CaMoS4 (C2/m, no. 12)
functional: r²SCAN
density: 2.59 g/cm³
energy relative to the most stable decomposition products: 207 meV atom⁻¹
atomization energy per atom: 4.34 eV/atom

Pd2RhTe2Se (Pnma, no. 62)
functional: GGA-PBEsol
density: 9.19 g/cm³
energy relative to the most stable decomposition products: 93 meV atom⁻¹
total DOS at the Fermi energy: 0.64 per eV per atom

CuIn (Pnma, no. 62)
functional: r²SCAN
density: 8.37 g/cm³
energy relative to the most stable decomposition products: 94 meV atom⁻¹
atomization energy per atom: 3.11 eV/atom
total DOS at the Fermi energy: 0.27 per eV per atom

Pd8AlGe2 (Immm, no. 71)
functional: r²SCAN
density: 10.31 g/cm³
energy relative to the most stable decomposition products: 23 meV atom⁻¹
atomization energy per atom: 4.54 eV/atom
total DOS at the Fermi energy: 0.29 per eV per atom

aluminium fluoride (AlF3) (P-1, no. 2)
functional: r²SCAN
density: 3.10 g/cm³
atomization energy per atom: 5.36 eV/atom
experiment: AlF3 (R-3c): density 3.197 g/cm³ (293 K), cohesive energy 2067.5 kJ/mol, or 5.3571 eV per atom (298.15 K, enthalpy of atomisation at 298 K)

MnFeCoSb (P21/m)
functional: r²SCAN
density: 8.17 g/cm³
energy relative to the most stable decomposition products: 243 meV atom⁻¹
atomization energy per atom: 3.78 eV/atom
total DOS at the Fermi energy: 0.54 per eV per atom

Zr3Nb2MnGe3 (Pmmn, no. 59)
functional: r²SCAN
density: 7.42 g/cm³
energy relative to the most stable decomposition products: 55 meV atom⁻¹
atomization energy per atom: 5.68 eV/atom
total DOS at the Fermi energy: 0.40 per eV per atom

Ta8Se17 (C2/m, no. 12), spin-restricted
functional: r²SCAN+rVV10
density: 7.76 g/cm³
atomization energy per atom: 5.35 eV/atom
total DOS at the Fermi energy: 0.572 per eV per atom

KS9 (C2, no. 5)
functional: GGA-PBEsol
density: 1.79 g/cm³
energy relative to the most stable decomposition products: 23 meV atom⁻¹

AuGeTeO6 (C2, no. 5)
functional: r²SCAN
density: 7.42 g/cm³
atomization energy per atom: 3.93 eV/atom

KIr2O4 (Pmmn, no. 59)
functional: r²SCAN
density: 7.73 g/cm³
energy relative to the most stable decomposition products: 54 meV atom⁻¹
atomization energy per atom: 4.81 eV/atom
total DOS at the Fermi energy: 0.52 per eV per atom

DyYF6 (P321, no. 150)
functional: r²SCAN
density: 6.65 g/cm³
energy relative to the most stable decomposition products: 27 meV atom⁻¹

Sc7GeN7 (P4/mmm, no. 123)
functional: r²SCAN
density: 4.44 g/cm³
atomization energy per atom: 6.29 eV/atom
total DOS at the Fermi energy: 0.076 per eV per atom

Ir2B3 (P63/mmc, no. 194)
functional: r²SCAN
density: 13.63 g/cm³
energy relative to the most stable decomposition products: 64 meV atom⁻¹
atomization energy per atom: 6.69 eV/atom
total DOS at the Fermi energy: 0.21 per eV per atom

Ta2PdSe6 (Cc, no. 9)
functional: r²SCAN+rVV10
density: 7.55 g/cm³
energy relative to the most stable decomposition products: 15 meV atom⁻¹
atomization energy per atom: 4.92 eV/atom
total DOS at the Fermi energy: 0.12 per eV per atom

digallium pentatelluride (Ga2Te5) (I4/m, no. 87)
functional: r²SCAN+rVV10
density: 5.87 g/cm³
energy relative to the most stable decomposition products: -15 meV atom⁻¹
atomization energy per atom: 2.94 eV/atom
experiment: density 5.85 g/cm³ (tetragonal, single crystal, directly measured density)

potassium hexafluoroniobate (KNbF6) (Fm-3m, no. 225)
functional: GGA-PBEsol
density: 2.17 g/cm³
energy relative to the most stable decomposition products: -47 meV atom⁻¹

Ba2Sr2Ni8CrV7O32 (P1, no. 1)
functional: r²SCAN+U
density: 4.89 g/cm³
energy relative to the most stable decomposition products: 12 meV atom⁻¹

ZnInAl4As5Te (Pmn21, no. 31)
functional: r²SCAN
density: 4.45 g/cm³
energy relative to the most stable decomposition products: 17 meV atom⁻¹
atomization energy per atom: 3.46 eV/atom

cesium nitrite (CsNO2) (P3121, no. 152)
functional: r²SCAN
density: 3.61 g/cm³
atomization energy per atom: 3.76 eV/atom
experiment: CsNO2 (cubic, Pm-3m): density 3.5 g/cm³

CaMgTe2 (I-42d, no. 122)
functional: r²SCAN+rVV10
density: 3.48 g/cm³
energy relative to the most stable decomposition products: 180 meV atom⁻¹
atomization energy per atom: 3.56 eV/atom

titanium aluminum carbide 312 (Ti3AlC2) (P63/mmc, no. 194)
functional: r²SCAN
density: 4.25 g/cm³
energy relative to the most stable decomposition products: -9 meV atom⁻¹
atomization energy per atom: 6.36 eV/atom
total DOS at the Fermi energy: 0.28 per eV per atom
experiment: density 4.21 g/cm³

r-boron monosulfide (R-3m, no. 166)
functional: vdW-DF-cx
density: 2.62 g/cm³
energy relative to the most stable decomposition products: -79 meV atom⁻¹

Y8O7(O2)5 (P-1)
functional: r²SCAN+rVV10
density: 5.20 g/cm³
energy relative to the most stable decomposition products: 32 meV atom⁻¹
atomization energy per atom: 6.46 eV/atom

ReOs3Ir3 (R3m, no. 160)
functional: r²SCAN
density: 22.28 g/cm³
energy relative to the most stable decomposition products: 55 meV atom⁻¹
atomization energy per atom: 7.67 eV/atom
total DOS at the Fermi energy: 0.63 per eV per atom

Rh3In3Sn (P21/m, no. 11)
functional: r²SCAN
density: 9.98 g/cm³
energy relative to the most stable decomposition products: 4 meV atom⁻¹
atomization energy per atom: 4.32 eV/atom
total DOS at the Fermi energy: 0.28 per eV per atom

Ag10GaAl5F28 (P4/m, no. 83)
functional: r²SCAN+rVV10
density: 5.55 g/cm³
energy relative to the most stable decomposition products: 7 meV atom⁻¹
atomization energy per atom: 4.37 eV/atom

BaAc6Sb4Te2Se (I4/mmm, no. 139)
functional: GGA-PBEsol
density: 7.50 g/cm³
energy relative to the most stable decomposition products: 27 meV atom⁻¹
total DOS at the Fermi energy: 0.29 per eV per atom

CoCuAl2 (Fm-3m, no. 225)
functional: r²SCAN
density: 6.04 g/cm³
energy relative to the most stable decomposition products: 65 meV atom⁻¹
atomization energy per atom: 4.29 eV/atom
total DOS at the Fermi energy: 0.38 per eV per atom

Mn3Rh4Pd2Ga2Ge (P21/m, no. 11)
functional: r²SCAN
density: 9.88 g/cm³
energy relative to the most stable decomposition products: 31 meV atom⁻¹
atomization energy per atom: 4.71 eV/atom
total DOS at the Fermi energy: 0.28 per eV per atom

Zr3N4 (R-3m)
functional: r²SCAN
density: 6.34 g/cm³
energy relative to the most stable decomposition products: 51 meV atom⁻¹
atomization energy per atom: 6.92 eV/atom
experiment: Zr3N4 (phase not stated): density 5.9 g/cm³

OsInGa2 (P42nm, no. 102)
functional: r²SCAN+rVV10
density: 9.49 g/cm³
atomization energy per atom: 4.48 eV/atom